Calculated properties

Task: estimate the DFT-PBEsol result for LiTaN2 (R-3m).
Answer: static dielectric constant κ 127.6

Q: What does DFT-r2SCAN give for RbNa2SbSeS3 (Cm)?
A: The static dielectric constant κ is 7.6.

Q: What does DFT-PBEsol give for Cd3Sc3As3SeS2 (Cm) (remark: doubtful: it relaxed to a cell whose proportions differ from the given one's by over 8%)?
A: The static dielectric constant κ is 12.3.

Task: estimate the DFT-r2SCAN result for CdSbO2Cl (P21/m).
Answer: static dielectric constant κ 14.0

Task: estimate the DFT-PBEsol result for CsSbCl6 (R-3) (-1.2% biaxial strain in the (0001) plane).
Answer: static dielectric constant κ 6.5

Q: What does DFT-r2SCAN give for ordered Mo0.25W0.75O3 (P1)?
A: The static dielectric constant κ is 31.9.

Task: estimate the DFT-r2SCAN result for gamma-tellurium dioxide (P212121) (-2.4% uniaxial strain along [100]).
Answer: static dielectric constant κ 15.8
As measured, unstrained TeO2 (paratellurite, P41212) has a static permittivity of 23.44 (single crystal, 300 K).

Task: estimate the DFT-PBEsol result for Mg4ZnCdS6 (C2/m) (at 10 GPa).
Answer: static dielectric constant κ 15.2

Task: estimate the DFT-r2SCAN result for Cs4BeBi2 (R-3m) (remark: doubtful).
Answer: static dielectric constant κ 8.1

Task: estimate the r2SCAN+D3(BJ)-ATM result for ordered In0.5GaAl0.5O3 (R-3) (+0.75% biaxial strain in the (0001) plane).
Answer: static dielectric constant κ 13.5

Task: estimate the DFT-PBEsol result for SrInAlTe4 (P4/nbm) (remark: doubtful).
Answer: static dielectric constant κ 13.4

Task: estimate the DFT-PBEsol result for Cd2MgBeS2Se2 (Pm).
Answer: static dielectric constant κ 9.0